Calculations on neutral antisite Ni on the Ti sublattice (Ni_Ti) in orthorhombic TiNiSi in Pnma (24-atom host supercell, chemical potentials taken from the elemental phases) with DFT (LDA) (remark: doubtful: it includes the strain energy of another functional's geometry) yield a formation energy of 2.27 eV.
Calculations on tetragonal MnFe₃ in I4/mmm with MEAM (force field) (remark: without LO-TO splitting) yield a highest zone-center phonon of 223 cm⁻¹.
With DFT (r2SCAN), we obtain for tetragonal Ca₄Cu₃AgTe₄F₄ in I4̄2m a volume of 19.4 Å³ per atom.
With optB86b-vdW, we obtain for orthorhombic La₂AuCu (110) in Pmn2₁ (film 7.9 angstroms in thickness) a work function of 3.16 eV.
With r2SCAN+D3(BJ), we obtain for a two-dimensional (2D) nanosheet of monoclinic NbSe₂Br₂ in C2/m (1 ML) a cleavage energy of 0.27 J/m².
Calculations on the (100) surface of Na2PdSe2 in Cmc21 (3.7 Å film) with DFT-PBEsol yield a mean distance to the nearest neighbour of 2.558 Å, a distance between the film's outermost nuclei of 2.089 Å and a shortest distance between two atoms of 2.342 Å.
Calculations on LiAgAlGaS4 in I-4 with PET-OMAD-S+D3(BJ) (machine-learned potential) yield a formation energy of -0.97 eV per atom.
With hybrid DFT (HSE06), we obtain for orthorhombic V₂MoMn in Pmma a formation energy of 0.20 eV per atom.